Simulation summary

- BaHfBi2O8 (space group C2/m): PBEsol G_VRH 35.60 GPa, Young's modulus (Voigt–Reuss–Hill average) 89.29 GPa, Poisson's ratio from the Hill-averaged bulk and shear moduli 0.254, polycrystalline longitudinal sound velocity 3.780 km s⁻¹, aggregate shear-wave velocity VS 2.170 km s⁻¹
- ordered Ba₀.₂₅Sr₀.₇₅S (space group P4/mmm): PBEsol average volume per atom 28.1 Å3/atom